Simulation summary

We ran ωB97X-D3(BJ) on the reactant complex of the gas-phase ligand exchange ZrH2Cl2 + SiH4 → ZrH3Cl + SiH3Cl (singlet) and found that its r(Zr–Cl) of the scissile bond is 2.33 Å, its Mayer bond order of the Zr–Cl bond broken in the reaction is 1.09, its r(Si–H) of the scissile bond is 1.50 Å, its Mayer bond order of the Si–H bond broken in the reaction is 0.77, its Zr–H separation for the bond created by the reaction is 2.24 Å and its Mayer bond order for the zirconium–hydrogen bond established in the course of the reaction is 0.16.